Computed values

rev-vdW-DF2 predicts that the dissociation of adsorbed MoF5 into adsorbed MoF4 and F on the I-covered, Si-terminated Mo3Si(110) surface (5.2 I nm⁻²) (cell cross-section 1.35 nm^2) has a d(Mo–F) at the transition state for the bond being cleaved of 3.15 Å, a ν_imag of the transition state (magnitude, slab frozen) of 75 cm-1, a net Bader charge of the adsorbate at the transition state of -2.34 e and a ΔE_ZPE‡ for the forward reaction of -0.02 eV. rev-vdW-DF2 predicts that MoF6* dissociation to MoF5* + F* on CO/Mo(110) with 10.7 CO species/nm² (cell cross-section 1.12 nm^2) has a d(Mo–F) at the transition state for the bond being cleaved of 2.47 Å, a ν_imag of the transition state (magnitude, slab frozen) of 97 cm-1, a net Bader charge of the adsorbate at the transition state of -0.95 e and a ΔE_ZPE‡ for the forward reaction of 0.00 eV.